DFT results

Al2Ge2Yb (0001) (P-3m1, no. 164), 13.5 Å thick film
functional: DFT-r2SCAN
remark: 4f levels left out
ionisation energy: 4.21 eV

Cs3Rb2I5, (100) film, about 8 Å thick ({211} on the underlying cubic axes)
functional: DFT-HSE06
ionisation energy: 5.32 eV

HOSeY (010) (P2_1/m, no. 11), 17.8 Å thick film
functional: r2SCAN+D3(BJ)
ionisation energy: 4.97 eV

CaCdHP (11-20) (P6_3mc, no. 186), 8.4 Å thick film
functional: r2SCAN+D3(BJ)-ATM
ionisation energy: 4.49 eV

Ag2CdSSe3Si (010) (Cm, no. 8), 8.2 Å thick film
functional: DFT-HSE06
ionisation energy: 6.33 eV

Cu2Se3Si (100) (Imm2, no. 44), 11.7 Å thick film
functional: DFT-PBEsol
ionisation energy: 5.05 eV

CuFrO2 (100) (Cmcm, no. 63), 5.5 Å thick film
functional: r2SCAN+D4
ionisation energy: 3.06 eV

Cs2MnF2Cl4 (I4/mmm), (100) surface, 6.9 Å film
functional: DFT-HSE06
ionisation energy: 7.59 eV

Be3Cd2Se3Te3Zn (10-10) (P31m, no. 157), 12.2 Å thick film
functional: revTPSS
ionisation energy: 5.47 eV

Cl3HgTl (001) (Pnma, no. 62), 13.9 Å thick film
functional: DFT-HSE06
ionisation energy: 6.95 eV

H2ILa (R-3m, no. 166), ultrathin sheet, 2-layer
functional: optB88-vdW
ionisation energy: 5.91 eV

InS3Sc (P2_1/m, no. 11), ultrathin sheet, 2-layer
functional: r2SCAN+D3(BJ)
ionisation energy: 6.70 eV

BiAlO3 (Pcca), (001) surface, 4.9 Å film
functional: DFT-HSE06
ionisation energy: 5.77 eV

Zn2SnGeAs4 (I-4), (100) surface, 11.5 Å film
functional: DFT-HSE06
ionisation energy: 5.37 eV

CsBi2F7, (100) film, about 7 Å thick (on the ordered crystal's own axes), with Cl for the outermost F
functional: HSEsol
ionisation energy: 8.05 eV

CGe3Si4 (11-20) (P3m1, no. 156), 3.7 Å thick film
functional: rev-vdW-DF2
ionisation energy: 5.27 eV

AlSiP3 (Pnma), (100) surface, 8.8 Å film
functional: DFT-r2SCAN
remark: doubtful: the cells may differ in a second way, such as a distortion that only some of them made, so their differences needn't come from the stated change
ionisation energy: 5.01 eV

CdMgSe3Zn (010) (Imm2, no. 44), 6.2 Å thick film
functional: PBEsol+D3(BJ)
ionisation energy: 5.68 eV

LiInSe2 (R-3m), (11-20) surface, 11.7 Å film
functional: optB88-vdW
ionisation energy: 5.61 eV

BrLiO2Po (010) (P2_1/m, no. 11), 4.1 Å thick film
functional: DFT-PBEsol
ionisation energy: 6.68 eV

CdSTe2Zn2 (11-20) (P3m1, no. 156), 4.2 Å thick film
functional: r2SCAN+SOC
ionisation energy: 5.76 eV

K2Na2HgAs2 (R-3m), (11-20) surface, 10.6 Å film
functional: DFT-PBEsol
ionisation energy: 3.22 eV

beryllium diphosphide (001) (P4_12_12, no. 92), 4.2 Å thick film
functional: DFT-PBEsol
ionisation energy: 5.48 eV

CrLa2O6 (001) (C2/c, no. 15), 4.0 Å thick film
functional: DFT-r2SCAN
ionisation energy: 5.57 eV

Cu2CrS4 (P-42m), sheet, 2 layers
functional: DFT-HSE06
remark: doubtful: the run may have ended in a false, metastable or unconverged electronic or spin state
ionisation energy: 6.02 eV

ClH2La (R-3m, no. 166), ultrathin sheet, 3-layer
functional: PBEsol+D3
ionisation energy: 5.87 eV

silver gallium oxide (010) (Pna2_1, no. 33), 3.5 Å thick film
functional: DFT-HSE06
ionisation energy: 6.97 eV

Al5P2Sb3 (Imm2), (100) surface, 6.2 Å film
functional: DFT-r2SCAN
ionisation energy: 5.26 eV

Br6Ge2Pb, neutral antisite lead on the germanium sublattice in a sheet, periodic cell with 27 atoms
functional: DFT-PBEsol
ionisation energy: 6.51 eV

Cs2F6Pb (11-20) (P-3m1, no. 164), 12.8 Å thick film
functional: DFT-HSE06
ionisation energy: 9.40 eV

Na2Li2CaBi2 (R-3m), (11-20) surface, 9.9 Å film
functional: HSE12
ionisation energy: 4.01 eV

CdKSnTe4Tl (001) (I222, no. 23), 12.7 Å thick film
functional: MS1
ionisation energy: 5.58 eV